First-principles data

formula; case; functional; remark; result
a-HfO₂ with 6.7 F/nm²; "tricarbonyl(trimethylenemethane)ruthenium adsorbed on a full inhibitor layer of butanethiol (bound by BuSH + F* → C4H9S* + HF; 4.2 per nm²), slab cell with a surface area of 1.19 nm²"; ωB97M-V//r2SCAN+rVV10; "not checked against measurements; one patch of a glass that a learned potential made; the slab has a lower form"; non-dissociative adsorption energy (negative if bound) -0.76 eV
TiN(111), with a full layer of NH in the places of the next N; reaction Ru(dmbd)(CO)3 → Ru(dmbd)(CO)2* + CO (Ru(dmbd)(CO)3 = tricarbonyl(2,3-dimethylbutadiene)ruthenium), 0.93 nm² cell, gas at 10 Pa; transition-state theory on r2SCAN+rVV10; "not checked against measurements; a product has no bond to the surface, and might desorb"; "Ea for desorption of the gaseous product (Arrhenius, 250 °C) 0.12 eV; log10 A (s⁻¹) for desorption of the gaseous product at 250 °C 13.8; 250 °C desorption rate constant of the gaseous product, as log10(k/s⁻¹) 12.6"